Q: What does DFT (r2SCAN) give for cubic ZnZrF$_6$?
A: The density of states effective mass for electrons is 35 m_0, the 300 K effective density of conduction-band states N$_C$ is 5.1e+21 cm^-3, the splitting between the lowest and second-lowest conduction bands is 0.00 eV, the hole mass is 1.6 m_0, the density of states effective mass of holes is 14 m_0 and the valence-band effective DOS at 300 K is 1.3e+21 cm^-3.

Q: What does DFT (r2SCAN) give for monoclinic KGaCr$_2$O$_8$ in No. 12?
A: The density of states effective mass for electrons is 6.2 m_0, the 300 K effective density of conduction-band states N$_C$ is 3.8e+20 cm^-3, the splitting between the lowest and second-lowest conduction bands is 0.25 eV, the hole mass is 3.1 m_0, the density of states effective mass of holes is 4.6 m_0 and the valence-band effective DOS at 300 K is 2.5e+20 cm^-3.

Task: estimate the r2SCAN+U+rVV10 result for trigonal Mn$_2$I$_3$Br in No. 156.
Answer: density of states effective mass for electrons 3.4 m_0, 300 K effective density of conduction-band states N$_C$ 1.6e+20 cm^-3, energy separation to the next conduction band of the same spin 0.46 eV, absolute energy difference between the majority- and minority-spin conduction band edges 0.03 eV, hole mass 1.7 m_0 and density of states effective mass of holes 2.6 m_0

Q: What does r2SCAN+rVV10 give for monoclinic KTlAgCl$_3$ in No. 11?
A: The density of states effective mass for electrons is 1.8 m_0, the 300 K effective density of conduction-band states N$_C$ is 5.9e+19 cm^-3, the splitting between the lowest and second-lowest conduction bands is 1.25 eV, the hole mass is 4.1 m_0, the density of states effective mass of holes is 8.4 m_0 and the valence-band effective DOS at 300 K is 6.2e+20 cm^-3.

Task: estimate the r2SCAN+rVV10 result for Ba2BiTaS6 in C2/m.
Answer: density of states effective mass for electrons 0.35 m_0, 300 K effective density of conduction-band states N$_C$ 5.1e+18 cm^-3, splitting between the lowest and second-lowest conduction bands 0.25 eV, hole mass 1.3 m_0, density of states effective mass of holes 4.3 m_0 and valence-band effective DOS at 300 K 2.2e+20 cm^-3

Q: What does DFT (r2SCAN) give for NH4Sb4F13 in I-4?
A: The density of states effective mass for electrons is 3.1 m_0, the 300 K effective density of conduction-band states N$_C$ is 1.4e+20 cm^-3, the splitting between the lowest and second-lowest conduction bands is 0.40 eV, the hole mass is 6.5 m_0, the density of states effective mass of holes is 7.0 m_0 and the valence-band effective DOS at 300 K is 4.6e+20 cm^-3.

Q: What does r2SCAN+rVV10 give for monoclinic BaCuScSe$_3$ in No. 11?
A: The density of states effective mass for electrons is 0.97 m_0, the 300 K effective density of conduction-band states N$_C$ is 2.4e+19 cm^-3, the splitting between the lowest and second-lowest conduction bands is 0.40 eV, the hole mass is 0.95 m_0, the density of states effective mass of holes is 1.5 m_0 and the valence-band effective DOS at 300 K is 4.5e+19 cm^-3.

Task: estimate the DFT (r2SCAN) result for monoclinic AcCrO$_4$F in No. 12.
Answer: density of states effective mass for electrons 2.5 m_0, 300 K effective density of conduction-band states N$_C$ 1e+20 cm^-3, splitting between the lowest and second-lowest conduction bands 0.09 eV, hole mass 7.5 m_0, density of states effective mass of holes 7.8 m_0 and valence-band effective DOS at 300 K 5.5e+20 cm^-3

Task: estimate the r2SCAN+U result for triclinic Sr$_2$Co$_2$O$_5$ in No. 1.
Answer: density of states effective mass for electrons 1.4 m_0, 300 K effective density of conduction-band states N$_C$ 4.3e+19 cm^-3, energy separation to the next conduction band of the same spin 1.33 eV, absolute energy difference between the majority- and minority-spin conduction band edges 0.55 eV, hole mass 5.7 m_0 and density of states effective mass of holes 2.8 m_0

Q: What does r2SCAN+rVV10 give for orthorhombic K$_4$Au$_2$SbAs in No. 38?
A: The density of states effective mass for electrons is 0.43 m_0, the 300 K effective density of conduction-band states N$_C$ is 7e+18 cm^-3, the splitting between the lowest and second-lowest conduction bands is 0.47 eV, the hole mass is 2.0 m_0, the density of states effective mass of holes is 2.1 m_0 and the valence-band effective DOS at 300 K is 7.7e+19 cm^-3.

Task: estimate the DFT (r2SCAN) result for hexagonal Ca$_4$Zn$_3$F$_{14}$ in No. 189.
Answer: density of states effective mass for electrons 0.58 m_0, 300 K effective density of conduction-band states N$_C$ 1.1e+19 cm^-3, splitting between the lowest and second-lowest conduction bands 2.33 eV, hole mass 8.8 m_0, density of states effective mass of holes 16 m_0 and valence-band effective DOS at 300 K 1.6e+21 cm^-3

Task: estimate the DFT (r2SCAN) result for PrLaLi₂O₂Se₂ in P4mm, tetragonal.
Answer: density of states effective mass for electrons 0.63 m_0, 300 K effective density of conduction-band states N$_C$ 1.2e+19 cm^-3, splitting between the lowest and second-lowest conduction bands 0.44 eV, hole mass 0.89 m_0, density of states effective mass of holes 2.7 m_0 and valence-band effective DOS at 300 K 1.1e+20 cm^-3

Q: What does r2SCAN+U give for NiAl2O4 in Cm?
A: The density of states effective mass for electrons is 6.9 m_0, the 300 K effective density of conduction-band states N$_C$ is 4.5e+20 cm^-3, the energy separation to the next conduction band of the same spin is 0.07 eV, the density of states effective mass of holes is 13 m_0, the valence-band effective DOS at 300 K is 1.1e+21 cm^-3 and the energy offset ΔE to the next same-spin valence band is 0.21 eV.

Task: estimate the r2SCAN+rVV10 result for AgInI4 in I-4.
Answer: density of states effective mass for electrons 0.47 m_0, 300 K effective density of conduction-band states N$_C$ 8e+18 cm^-3, splitting between the lowest and second-lowest conduction bands 1.80 eV, hole mass 1.3 m_0, density of states effective mass of holes 2.5 m_0 and valence-band effective DOS at 300 K 1e+20 cm^-3

Q: What does r2SCAN+U+rVV10 give for PaTiI6 in P-31m?
A: The density of states effective mass for electrons is 6.7 m_0, the 300 K effective density of conduction-band states N$_C$ is 4.4e+20 cm^-3, the energy separation to the next conduction band of the same spin is 0.04 eV, the hole mass is 9.4 m_0, the density of states effective mass of holes is 10 m_0 and the valence-band effective DOS at 300 K is 7.9e+20 cm^-3.

Task: estimate the r2SCAN+rVV10 result for C9H12N2O4 in Cc.
Answer: density of states effective mass for electrons 8.7 m_0, 300 K effective density of conduction-band states N$_C$ 6.5e+20 cm^-3, splitting between the lowest and second-lowest conduction bands 0.00 eV, hole mass 13 m_0, density of states effective mass of holes 10 m_0 and valence-band effective DOS at 300 K 8.1e+20 cm^-3

Q: What does DFT (r2SCAN) give for monoclinic ThTeO$_5$ in No. 15?
A: The density of states effective mass for electrons is 0.52 m_0, the 300 K effective density of conduction-band states N$_C$ is 9.5e+18 cm^-3, the splitting between the lowest and second-lowest conduction bands is 1.58 eV, the hole mass is 2.8 m_0, the density of states effective mass of holes is 2.9 m_0 and the valence-band effective DOS at 300 K is 1.2e+20 cm^-3.

Task: estimate the r2SCAN+U result for monoclinic Ca$_6$Co$_3$FeO$_{12}$ in No. 5.
Answer: density of states effective mass for electrons 21 m_0, 300 K effective density of conduction-band states N$_C$ 2.4e+21 cm^-3, energy separation to the next conduction band of the same spin 0.43 eV, hole mass 4.1 m_0, density of states effective mass of holes 6.5 m_0 and valence-band effective DOS at 300 K 4.2e+20 cm^-3

Task: estimate the HSE06+SOC result for cubic Cu$_3$AsO$_4$ in No. 215.
Answer: density of states effective mass for electrons 0.35 m_0, 300 K effective density of conduction-band states N$_C$ 5.2e+18 cm^-3, hole mass 3.0 m_0, density of states effective mass of holes 6.0 m_0 and valence-band effective DOS at 300 K 3.7e+20 cm^-3

Q: What does r2SCAN+rVV10 give for monoclinic C$_{15}$H$_{13}$Cl$_2$N$_3$O$_5$ in No. 9?
A: The density of states effective mass for electrons is 25 m_0, the 300 K effective density of conduction-band states N$_C$ is 3.1e+21 cm^-3, the splitting between the lowest and second-lowest conduction bands is 0.00 eV, the hole mass is 19 m_0, the density of states effective mass of holes is 9.9 m_0 and the valence-band effective DOS at 300 K is 7.8e+20 cm^-3.

Task: estimate the r2SCAN+U result for tetragonal CrIrSbO$_6$ in No. 102.
Answer: density of states effective mass for electrons 7.3 m_0, 300 K effective density of conduction-band states N$_C$ 5e+20 cm^-3, energy separation to the next conduction band of the same spin 0.00 eV, absolute energy difference between the majority- and minority-spin conduction band edges 1.35 eV, hole mass 3.4 m_0 and density of states effective mass of holes 5.0 m_0

Task: estimate the r2SCAN+U result for monoclinic CaCrO$_3$ in No. 15.
Answer: density of states effective mass for electrons 2.0 m_0, 300 K effective density of conduction-band states N$_C$ 7.3e+19 cm^-3, energy separation to the next conduction band of the same spin 0.16 eV, hole mass 2.3 m_0, density of states effective mass of holes 2.7 m_0 and valence-band effective DOS at 300 K 1.1e+20 cm^-3

Q: What does r2SCAN+rVV10 give for monoclinic Tl$_2$USnSe$_4$ in No. 10?
A: The density of states effective mass for electrons is 1.7 m_0, the 300 K effective density of conduction-band states N$_C$ is 5.8e+19 cm^-3, the energy separation to the next conduction band of the same spin is 0.14 eV, the absolute energy difference between the majority- and minority-spin conduction band edges is 0.52 eV, the hole mass is 0.50 m_0 and the density of states effective mass of holes is 0.41 m_0.

Task: estimate the r2SCAN+U+rVV10 result for PbFeBr5 in C2/c.
Answer: density of states effective mass for electrons 13 m_0, 300 K effective density of conduction-band states N$_C$ 1.2e+21 cm^-3, energy separation to the next conduction band of the same spin 0.00 eV, hole mass 0.68 m_0, density of states effective mass of holes 2.1 m_0 and valence-band effective DOS at 300 K 7.5e+19 cm^-3

Q: What does DFT (r2SCAN) give for monoclinic KLi$_3$Pa$_2$S$_6$ in No. 12?
A: The density of states effective mass for electrons is 7.8 m_0, the 300 K effective density of conduction-band states N$_C$ is 5.5e+20 cm^-3, the energy separation to the next conduction band of the same spin is 0.00 eV, the absolute energy difference between the majority- and minority-spin conduction band edges is 0.31 eV, the hole mass is 17 m_0 and the density of states effective mass of holes is 12 m_0.

Q: What does DFT (r2SCAN) give for monoclinic Sr$_2$Mg$_3$F$_{10}$ in No. 12?
A: The density of states effective mass for electrons is 0.52 m_0, the 300 K effective density of conduction-band states N$_C$ is 9.3e+18 cm^-3, the splitting between the lowest and second-lowest conduction bands is 1.37 eV, the hole mass is 19 m_0, the density of states effective mass of holes is 13 m_0 and the valence-band effective DOS at 300 K is 1.1e+21 cm^-3.

Q: What does DFT (r2SCAN) give for monoclinic Na$_6$CdSi$_2$ in No. 12?
A: The density of states effective mass for electrons is 1.2 m_0, the 300 K effective density of conduction-band states N$_C$ is 3.3e+19 cm^-3, the splitting between the lowest and second-lowest conduction bands is 0.46 eV, the hole mass is 0.54 m_0, the density of states effective mass of holes is 1.3 m_0 and the valence-band effective DOS at 300 K is 3.8e+19 cm^-3.

Task: estimate the r2SCAN+rVV10 result for monoclinic Rb$_2$TcBr$_4$F$_2$ in No. 12.
Answer: density of states effective mass for electrons 12 m_0, 300 K effective density of conduction-band states N$_C$ 1.1e+21 cm^-3, energy separation to the next conduction band of the same spin 0.46 eV, hole mass 4.7 m_0, density of states effective mass of holes 5.4 m_0 and valence-band effective DOS at 300 K 3.1e+20 cm^-3

Task: estimate the r2SCAN+rVV10 result for orthorhombic LiAgHgBr$_4$ in No. 74.
Answer: density of states effective mass for electrons 0.26 m_0, 300 K effective density of conduction-band states N$_C$ 3.4e+18 cm^-3, splitting between the lowest and second-lowest conduction bands 0.20 eV, hole mass 2.6 m_0, density of states effective mass of holes 8.1 m_0 and valence-band effective DOS at 300 K 5.8e+20 cm^-3

Q: What does DFT (r2SCAN) give for orthorhombic AgCuSbO$_4$ in No. 74?
A: The density of states effective mass for electrons is 0.19 m_0, the 300 K effective density of conduction-band states N$_C$ is 2e+18 cm^-3, the energy separation to the next conduction band of the same spin is 3.24 eV, the absolute energy difference between the majority- and minority-spin conduction band edges is 0.10 eV, the hole mass is 4.8 m_0 and the density of states effective mass of holes is 10 m_0.

Q: What does DFT (r2SCAN) give for CaCe2PN5 in I4/mcm?
A: The density of states effective mass for electrons is 8.0 m_0, the 300 K effective density of conduction-band states N$_C$ is 5.6e+20 cm^-3, the splitting between the lowest and second-lowest conduction bands is 0.00 eV, the hole mass is 0.60 m_0, the density of states effective mass of holes is 0.58 m_0 and the valence-band effective DOS at 300 K is 1.1e+19 cm^-3.

Q: What does r2SCAN+U give for NiSnTaO6 in P42nm?
A: The density of states effective mass for electrons is 5.2 m_0, the 300 K effective density of conduction-band states N$_C$ is 3e+20 cm^-3, the energy separation to the next conduction band of the same spin is 0.00 eV, the absolute energy difference between the majority- and minority-spin conduction band edges is 2.17 eV, the hole mass is 1.6 m_0 and the density of states effective mass of holes is 2.7 m_0.